r2SCANh gives Al2SnO5 [#63] a formation energy of -2.69 eV/atom.
DFT (r2SCAN) predicts that FeCo4Al3 [#229] has a formation energy of -0.43 eV/atom.
r2SCAN+U+rVV10 predicts that ZrSnO3 [#148] has a formation energy of -2.73 eV/atom.
DFT (r2SCAN) predicts that Rb2VF5 [#123] has a formation energy of -3.21 eV/atom.